First-principles data

Within hybrid DFT (HSE06), Hf4Mn2Fe3Co3 (space group No. 166) (remark: doubtful: it includes the strain energy of another functional's geometry) is found to have an E − E(P-1 ordering) of 11.95 meV atom⁻¹. ordered SnS1.5Se0.5 (space group No. 1) was studied in HSE06+D3, where its E − E(P-1 ordering) equals 2.260 meV atom⁻¹.